When triclinic Y2BiNiO6 (space group P1) is calculated with r²SCAN+U+rVV10, the theoretical density is 6.65 g/cm3 and the signed distance to the hull of all other phases (positive above) is 59 meV atom⁻¹.

We ran r²SCAN+U on V4O5 (space group I4/m) and found that its theoretical density is 5.17 g/cm3 and its signed distance to the hull of all other phases (positive above) is 5 meV atom⁻¹.

When PtSnS2 (space group Pc) is calculated with r²SCAN+rVV10, the theoretical density is 7.39 g/cm3, the signed distance to the hull of all other phases (positive above) is 131 meV atom⁻¹ and the cohesive energy (E_coh) is 4.40 eV per atom.

We ran r²SCAN+rVV10 on monoclinic ZrTiS6 (space group Pm) and found that its theoretical density is 3.48 g/cm3, its signed distance to the hull of all other phases (positive above) is 17 meV atom⁻¹ and its cohesive energy (E_coh) is 4.95 eV per atom.